DFT results

r²SCAN run on O_i point defect near the interface of a-Al2O3 on a-InGa3Zn2O8, 6.4 Å into the amorphous InGa3Zn2O8 from interface 2, bonded to 1 O at charge +2, bonded to 1 Ga + 2 In + 1 Zn at charge -2 (remark: one site in one model; the glass itself may hold the carrier; the defect moves or rebonds away from this site; the same calculation in HSE06 missed its lab check) finished: +1/0 CTL referenced to the VBM of amorphous InGa3Zn2O8 = 0.26 eV, 0/-2 CTL referenced to the VBM of amorphous InGa3Zn2O8 = 0.61 eV
HSE run on V_O with added N near the a-HfO2/a-InGa3Zn2O8 interface, 2.5 angstroms inside the InGa3Zn2O8 (amorphous) from interface 1 (remark: one site in one model; the glass itself may hold the carrier; includes a wider rearrangement of the stack; its depth differs with its charge; this method missed its lab check) finished: +4/+1 CTL referenced to the VBM of amorphous InGa3Zn2O8 = 2.30 eV, +4/0 CTL referenced to the VBM of amorphous InGa3Zn2O8 = 2.30 eV